Calculated properties

Within optB88-vdW, trigonal Hf2SnS3Se3 [P3m1, #156] (remark: doubtful: it includes the strain energy of another functional's geometry) is found to have an E_form of -1.2 eV per atom. K3Rh3Te5Se [Cm] was studied in PET-OMat-S (machine-learned potential), where its E_form equals -0.6 eV per atom. rhombohedral diindium tritelluride [R-3c, #167] was studied in DFT (r2SCAN), where its E_form equals -0.3 eV per atom. Experimentally, In2Te3 (cubic, F-43m) has a formation enthalpy of -191.6 kJ/mol (298 K). orthorhombic Sc2TiSe4 [Cmmm, #65] was studied in DFT (PBEsol), where its E_form equals -1.6 eV per atom. orthorhombic TiMoPtNi [Pmmm, #47] was studied in hybrid DFT (HSE06), where its E_form equals -0.4 eV per atom. Within rVV10, Sn3PtS4Se4 [P3m1] is found to have an E_form of -0.4 eV per atom. tetragonal Y2Si [I4/mcm, #140] was studied in TM (remark: doubtful: it includes the strain energy of another functional's geometry), where its E_form equals -0.6 eV per atom. Within hybrid DFT (HSE06), tetragonal MoNb2CN2 [I4/mmm, #139] is found to have an E_form of -0.6 eV per atom. Within DFT (r2SCAN), trigonal YAgS2 [P3m1, #156] is found to have an E_form of -1.6 eV per atom. Within RPA@r2SCAN, monoclinic TlBr2I [C2/m, #12] is found to have an E_form of -0.7 eV per atom. Within DFT (PBEsol), orthorhombic VMoNbC3 [Imm2, #44] is found to have an E_form of -0.3 eV per atom. Within rSCAN, tetragonal Sc3Ru2Cd [P4/mmm, #123] (remark: doubtful: it includes the strain energy of another functional's geometry) is found to have an E_form of -0.6 eV per atom. Within MACE-MPA-0 (machine-learned potential), monoclinic Na3Tl2InO6 [C2/m, #12] is found to have an E_form of -1.4 eV per atom. monoclinic Sn4Ge2Si3C3 [Cm, #8] was studied in DFT (PBEsol), where its E_form equals 0.6 eV per atom. Within DFT (r2SCAN), rhombohedral Ta2W5 [R-3m, #166] is found to have an E_form of -0.1 eV per atom. BeZnTe2 [Pmc21] was studied in PET-OMAD-S+D3(BJ) (machine-learned potential), where its E_form equals -0.3 eV per atom. Ta2NbTi3C3 [P3m1] was studied in PET-OMat-S (machine-learned potential), where its E_form equals -0.6 eV per atom. Within MACE-MPA-0 (machine-learned potential), La4AuGa [P4/mmm] is found to have an E_form of -0.4 eV per atom. Within DFT (PBEsol), tetragonal TiNb2N [P4/nmm, #129] is found to have an E_form of -0.9 eV per atom. GaSc3SeTe5 [Pm] was studied in SCAN+rVV10 (remark: doubtful: it includes the strain energy of another functional's geometry), where its E_form equals -1.1 eV per atom. tetragonal TiSiSb [P4/nmm, #129] was studied in DFT (PBEsol), where its E_form equals -0.6 eV per atom. Within LAK, monoclinic W2TaMo3 [P2/m, #10] (remark: doubtful: it includes the strain energy of another functional's geometry) is found to have an E_form of 0.0 eV per atom. Within DFT (PBEsol), InAg2Bi [Pmmn] is found to have an E_form of 0.0 eV per atom. Within hybrid DFT (HSE06), tetragonal ordered Mg3Al0.5In0.5 [P4/mmm, #123] is found to have an E_form of -0.1 eV per atom. Co4As3PSeS3 [R3] was studied in PET-OMat-S (machine-learned potential), where its E_form equals -0.4 eV per atom. Within hybrid DFT (HSE06), cubic barium hexafluoropalladate [Fm-3m, #225] is found to have an E_form of -2.4 eV per atom. Within DFT (LDA), orthorhombic BaMg2S3 [Immm, #71] (remark: doubtful: it includes the strain energy of another functional's geometry) is found to have an E_form of -1.8 eV per atom. Within MACE-MPA-0 (machine-learned potential), tetragonal BaCuGa [P4/nmm, #129] is found to have an E_form of -0.3 eV per atom. orthorhombic Ti2PtPd [Cmmm, #65] was studied in DFT (r2SCAN), where its E_form equals -0.8 eV per atom. Ti3Co2PtGe3 [R32] was studied in PET-OMat-S (machine-learned potential), where its E_form equals -0.6 eV per atom. Within hybrid DFT (HSE06), tetragonal MgYZn2Pb [I-4m2, #119] is found to have an E_form of -0.3 eV per atom. orthorhombic BaPbHf2O6 [Imm2, #44] was studied in DFT (PBEsol), where its E_form equals -3.1 eV per atom.